| formula | symmetry | system | method | remark | result | observed |
|---|---|---|---|---|---|---|
| PdSnSb (palladium tin antimonide) | F-43m | - | HSE06 | - | energy of formation -0.4 eV per atom | - |
| ZrTa3Ga2 intermetallic | Fmm2 | - | HISS | - | density of states within about 0.2 eV of the Fermi level 0.396 states/eV per atom | - |
| Ba2SrPbPt2O6 | Cm | -1.6% biaxial strain in the (010) plane | HSE06 | doubtful | computed smallest direct gap 2.537 eV | - |
| In7Sn2 intermetallic | P-31m | +1.6% biaxial strain in the (11-20) plane, other dimensions held | WC | - | computed band gap 0.0 eV | - |
| pyrite-type germanium dioxide | - | - | r2SCAN | - | energy of formation -1.6 eV per atom | GeO2 (phase not stated): formation enthalpy = -580 kJ/mol (298 K) |
| K2SnCl2I4 | C2/m | - | rev-vdW-DF2 | - | hole mass (harmonic mean over directions) 0.894 m_e | - |
| Cr2Mn3Al intermetallic | P4/mmm | at 10 GPa | HSE06 | - | density of states within about 0.2 eV of the Fermi level 0.224 states/eV per atom | - |
| SnCd2SSe2 | P3m1 | - | LDA | - | volume 22 Å³ per atom | - |
| CaYC4 (calcium yttrium carbide) | Cmmm | +2% uniaxial strain along [001] | PET-MAD-S 1.6 (machine-learned potential) | without LO-TO splitting | top optical phonon 1840 cm⁻¹ | - |
| YGaAl2N4 | Cm | - | vdW-DF-C09 | - | mean electron mass 0.24 electron masses | - |
| In4S4TeSe | Imm2 | - | MACE-MPA-0+D3(BJ) (machine-learned potential) | - | bulk modulus 19 GPa | - |
| BaZrAs2O8 | P-3 | - | PBEsol | without LO-TO splitting | top optical phonon 944 cm⁻¹ | - |